Simulation summary

* conversion of the ring substituent C(C)(CH2) to C(C)(CH) in adsorbed cyclo[C(C(C)(CH2))CHCHC(CH2)CHCH], with release of H* onto Ru(0001): harmonic transition-state theory on RPBE//rev-vdW-DF2 200 °C forward rate constant, log10(k/s⁻¹) 5.6, 300 °C forward rate constant, log10(k/s⁻¹) 7.0, 400 °C forward rate constant, log10(k/s⁻¹) 7.9, log10 of the reverse reaction rate per site in s⁻¹ at unit coverages and 300 °C 8.3
* reaction Mo((CH3)3CN)2(N(CH3)2)2* → Mo((CH3)3CN)2(CH3NCH2)(N(CH3)2)* + H* on Mo(110) precovered with 4.6 H per nm², supercell area of 1.75 nm²: harmonic transition-state theory on r2SCAN+rVV10//rev-vdW-DF2 (remark: the same calculation in rev-vdW-DF2 missed its lab check on clean surfaces' barriers; may be too fast, as any rise to the separated fragments isn't counted) 200 °C forward rate constant, log10(k/s⁻¹) 10.0, 300 °C forward rate constant, log10(k/s⁻¹) 10.6, 400 °C forward rate constant, log10(k/s⁻¹) 11.0, log10 γ (reaction probability per gas-phase collision with the surface, no blocking by the layer, 300 °C) 0.0
* dissociation step H2(a) → 2 H(a) over Ir(111) with an adlayer of 1.9 CH2CHCH2 per nm², supercell area of 1.03 nm²: harmonic transition-state theory on optB88-vdW//rev-vdW-DF2 (remark: the same calculation in rev-vdW-DF2 missed its lab check on clean surfaces' barriers; the saddle is mainly another motion than the bond's breaking) 200 °C forward rate constant, log10(k/s⁻¹) 10.2, 300 °C forward rate constant, log10(k/s⁻¹) 10.5, 400 °C forward rate constant, log10(k/s⁻¹) 10.7, log10 of the reverse reaction rate per site in s⁻¹ at unit coverages and 300 °C 6.0, log10 γ (reaction probability per gas-phase collision with the surface, no blocking by the layer, 300 °C) -1.7